First-principles data

| formula | space group | case | theory | remark | result | measured |
|---|---|---|---|---|---|---|
| the aqueous equilibrium [Si(C2H3O2)(OH)3] + C2H4O2 ⇌ [Si(C2H3O2)2(OH)2] + H2O | - | ligand, in any protonation state: acetate | ωB97M-V/C-PCM//B3LYP-D4 with no outer waters | not checked against measurements, and ωB97M-V/SMD's mean absolute error on binding constants is 8.1 log units | log10 of the equilibrium constant at 25 °C -4.9 | - |
| the first transition state in the aqueous cleavage of the Si-N bond of Si(NH2)3-NHSiH3 (a cluster model of silicon nitride) by NH2O⁻ | - | 3 further explicit waters, etchant at 1 mol/L, associative path; at this point: Si-O forms | ωB97M-V/SMD//B3LYP-D4 | - | Si-N Wiberg bond order (bond to the leaving group) 0.72; intrinsic atomic orbital charge on the central Si 1.72 e; intrinsic atomic orbital charge on the leaving N -1.19 e; Si-O Wiberg bond order (forming bond) 0.12 | - |
| Ni2Si | Pnma | (102) surface, outer planes as cut: Ni2/Ni/Ni/Si at depths of 0.0/0.5/0.9/1.1 Å, axes: 5.0 × 3.7 × 7.0 Å | RPBE//rev-vdW-DF2 | not checked against measurements | work function 4.5 eV | Ni2Si (Pnma): work function 4.9 eV |
| oxygen vacancy with incorporated hydrogen near the interface between amorphous HfO2 and the amorphous InGa3Zn2O8 beneath it | - | distance from interface 2 into the amorphous HfO2: 0.1 Å | HSE06 hybrid DFT | one site in one model; the defect moves or rebonds away from this site; a lower structure may be missing; the passivant doesn't stay bonded at the defect; a nearby site is lower; a lower state of another sort isn't counted; not checked against measurements | binding energy (positive if bound) relative to a free H atom (Fermi level at the VBM of amorphous InGa3Zn2O8) 4.57 eV; binding energy (positive if bound) relative to a free H atom (Fermi level at mid-gap of amorphous InGa3Zn2O8) 3.14 eV; binding energy (positive if bound) relative to a free H atom (Fermi level at the CBM of amorphous InGa3Zn2O8) 1.71 eV | - |
| amorphous InGaZnO4 (cooled at 3 K/ps) | - | O atom (bonded to 2 In and 1 Ga at 1.83 to 2.20 Å), defect-free, quenched sample 1 | r2SCAN meta-GGA | such values missed their lab check; a learned potential made the glass | quadrupole coupling C_Q of ¹⁷O -5.05 MHz; field-gradient asymmetry η 0.69 | - |
| wurtzite GaN with Lu on 33.3% of the cation sites | - | (0001) film at +1% biaxial strain, one quasi-random Ga32Lu16N48 cell | DFT (PBEsol) | the same calculation in HSE06 missed its lab check | calculated band gap (counting any defect levels) 1.9 eV | - |
| amorphous In-Ga-Zn oxide (In:Ga:Zn = 2:1:2) | - | O atom (bonded to 2 In and 2 Zn; 3.03 Å from the defect) at an O vacancy holding one H (charge -1; as H on metal; the missing O was bonded to 1 In, 1 Ga and 2 Zn; nearest metals Ga at 1.5 Å, In at 1.9 Å, Zn at 2.2 Å, In at 3.0 Å and In at 3.6 Å) | HSE06 on r²SCAN geometries | such values missed their lab check; a learned potential made the glass; metals trap two of the electrons, and in HSE06 such forms are almost never as stable as charge +1 | quadrupole coupling C_Q of ¹⁷O -2.60 MHz | - |
| amorphous SiOCN with 11% H (modelled as Si40O40N18C10H14) | - | reaction Si-N + NH3 → Si-NH2 + H-N of one molecule with one Si-N bond, at one 1.73 Å bond picked as typical, with the attacked Si bonded to 2 O, 1 N and 1 C, and the leaving N to 3 Si at angles of 116° and 118° to the bond | r²SCAN+rVV10 | the glass is a bond-switching model | zero-point correction to the energy of the molecule beside the bond before it reacts (relative to the free gas and the empty glass) 0.05 eV | - |
| gaseous MoF4 | - | name: molybdenum tetrafluoride | CCSD(T)//ωB97X-D3(BJ) | not checked against measurements; a large triples correction | vertical ionization energy 10.01 eV | - |
| reaction Si2H6* + Cl* → SiH3SiH2* + HCl* on Si-terminated ZrSi2(021) (axes c < a < b) | - | - | RPBE//rev-vdW-DF2 | not checked against measurements; a pose with a barely broken bond is lower | reaction energy (each species adsorbed separately) 0.52 eV | - |
| disordered RuO2 layer on Ru(0001), with 3.8 OH per nm² (a model of ruthenium's native oxide) | - | reaction pyridine → C5H4N* + H* (by C-H scission), 1.57 nm² cell | r²SCAN+rVV10 | not checked against measurements; one patch of a glass that a learned potential made | reaction energy (from the separated reactants to the adsorbed products) -0.55 eV | - |
| gas-phase dissociation HfCp2F → HfCpF + Cp | - | - | B2GP-PLYP-D3(BJ)//ωB97X-D3(BJ) | not checked against measurements | bond dissociation energy at 0 K 4.67 eV | - |